Mo₂SrBaO₆ (P4/mmm) by r2SCAN => formation energy -2.64 eV per atom
Ni₂Cs₁₀O₄Te₃ (Pmmm) by PBE => formation energy -0.97 eV per atom
lacunar spinel Mo₄AlS₈ (F4̄3m) by r2SCAN => formation energy -1.00 eV per atom
Pt₂Co (Immm) by r2SCAN => formation energy -0.10 eV per atom
spinel Rh₂FeS₄ by r2SCAN => formation energy -0.59 eV per atom
Co₂Mn₂B (Ibam) by r2SCAN => formation energy -0.16 eV per atom
Mn₂Na₁₄O₉ (P3̄) by r2SCAN => formation energy -1.48 eV per atom
HgCuSeBr (Pmma) by r2SCAN+D4 => formation energy -0.34 eV per atom
WGdRa₂O₆ (P6₃/mmc) by HSE06 => formation energy -2.78 eV per atom
NaIrO3 (Fd-3m) by PBE => formation energy -1.05 eV per atom
MnNi₃K₃O₈ (C2/m) by r2SCAN+U => formation energy -1.41 eV per atom
CuBiOTe (P4/nmm) by r2SCAN => formation energy -0.60 eV per atom